Computed values

- Cu (space group Fm3̄m), Mn_Cu-O_i pair, 108-atom host supercell: r2SCAN (remark: not checked against measurements; only an order of magnitude, with no vibrational entropy) common logarithm of the equilibrium pair formation constant at 100 °C (pairs over the product of unbound solutes, each normalised per host atom, at infinite dilution) 7.2, common logarithm of the equilibrium pair formation constant at 400 °C (pairs over the product of unbound solutes, each normalised per host atom, at infinite dilution) 4.4
- Ru (space group P6₃/mmc), C_i–P_Ru defect pair, 96-atom host supercell: PBEsol on rescaled r2SCAN geometries (remark: not checked against measurements; the interaction reaches far, so further shells and periodic images may matter; only an order of magnitude, with no vibrational entropy) common logarithm of the equilibrium pair formation constant at 100 °C (pairs over the product of unbound solutes, each normalised per host atom, at infinite dilution) 5.0, common logarithm of the equilibrium pair formation constant at 400 °C (pairs over the product of unbound solutes, each normalised per host atom, at infinite dilution) 3.2
- Al (space group Fm3̄m), Co_Al-O_i pair, 108-atom host supercell: RPBE on rescaled r2SCAN geometries (remark: not checked against measurements; too high if the lone guest has a lower state with a moment; may not be converged with the k-mesh; only an order of magnitude, with no vibrational entropy) common logarithm of the equilibrium pair formation constant at 100 °C (pairs over the product of unbound solutes, each normalised per host atom, at infinite dilution) 1.2, common logarithm of the equilibrium pair formation constant at 400 °C (pairs over the product of unbound solutes, each normalised per host atom, at infinite dilution) 1.2
- Co (space group Fm3̄m), C_i-O_i defect pair, 108-atom host supercell: r2SCAN (remark: not checked against measurements; r2SCAN overstates cobalt's moment; only an order of magnitude, with no vibrational entropy) common logarithm of the equilibrium pair formation constant at 100 °C (pairs over the product of unbound solutes, each normalised per host atom, at infinite dilution) 1.9, common logarithm of the equilibrium pair formation constant at 400 °C (pairs over the product of unbound solutes, each normalised per host atom, at infinite dilution) 1.8